We ran DFT-LDA on W₂Mo₂S₇Se in Pm, No. 6 (biaxially strained by -0.5% in the (001) plane) and found that its directionally averaged hole effective mass (harmonic mean) is 0.739 m_0.
We ran r²SCAN+rVV10 on Sn3GeO8 in Cmmm (+2% uniaxial strain along [010]) and found that its directionally averaged hole effective mass (harmonic mean) is 1.486 m_0.